a free-standing (011) film of 8 cation layers cut from monoclinic (P21/c) HfO2, with 3 × (O added as a peroxide) on each face per 37 Å² cell | r2SCAN+rVV10 (remark: not checked against measurements) | mean bond length in cation layer 7 (counted from the face with the higher vacuum level) 2.138 Å | mean bond length in cation layer 8 (counted from the face with the higher vacuum level) 2.140 Å
a free-standing (110) film of 8 cation layers cut from polar orthorhombic (Pca21) ZrO2, polar axis c, with 3 × (O replaced by 2 F) on each face per 37 Å² cell | r2SCAN+rVV10 (remark: not checked against measurements; it may have no barrier to the lower form; only metastable) | mean bond length in cation layer 7 (counted from the face with the higher vacuum level) 2.130 Å | mean bond length in cation layer 8 (counted from the face with the higher vacuum level) 2.061 Å